First-principles data

formula; system; functional; remark; density of electronic states g(E) within roughly 0.4 eV on either side of the Fermi level [states/eV per atom]
face-centered cubic Ag; neutral single vacancy, calculated in a cell of 27 atoms; DFT (r2SCAN); doubtful; 0.255